Q: What does DFT-r2SCAN give for As substituting for Ni (As_Ni) in cubic NiTi₂ (Fd3̄m) (sublattice concentration 1/8)?
A: The lattice parameter along the a axis is 11.29 Å, the average bond length at the dopant site (12 nearest neighbors) is 2.759 Å and the relative change in mean atomic volume is 1.153 %.

Task: estimate the vdW-DF-C09 result for orthorhombic ZnMgGeO₄ (Imma).
Answer: ΔH_mix relative to Mg₂GeO₄ (Fd3̄m) and Zn₂GeO₄ (Fd3̄m) -5.417 meV atom⁻¹

Task: estimate the PET-OMAD-S (machine-learned potential) result for monoclinic LaNa₂SbTe₃S (Pm).
Answer: average volume per atom 30 Å³/atom

Q: What does DFT-HSE06 give for cubic HgBe₃S₄ (P4̄3m)?
A: The calculated band gap Eg is 3.4 eV.

Task: estimate the DFT (LDA) result for the (100) tetragonal NiCoTa surface (I4mm) (slab thickness = 6.2 Å) (remark: doubtful: it includes the strain energy of another functional's geometry).
Answer: surface energy γ 3.4 J/m2

Q: What does DFT-PBEsol give for InAl4PAs4 (Cm)?
A: The hole effective mass (harmonic mean over directions) is 0.242 m_0, the VRH shear modulus G is 37.67 GPa, the polycrystalline Young's modulus (Hill) is 96.09 GPa, the Hill-averaged Poisson ratio is 0.275 and the empirically predicted hardness HV is 5.689 GPa.

Q: What does optB88-vdW give for a neutral Al vacancy defect (Vac_Al) (next to 2 As and 2 Sb) in triclinic ordered In₀.₅Al₀.₅As₀.₂₅Sb₀.₇₅ (P1) (32-atom supercell, elemental reference states) (remark: doubtful: it includes the strain energy of another functional's geometry)?
A: The ΔEf is 2.5 eV.

Q: What does DFT-r2SCAN give for a neutral Ga vacancy defect (Vac_Ga) (5-fold site) in tetragonal ordered SrAu₂Ga₁.₅Al₀.₅ (P4̄m2) (periodic cell with 30 atoms)?
A: The near-Fermi-level density of states (DOS, window half-width ≈ 0.4 eV) is 0.425 states/eV per atom.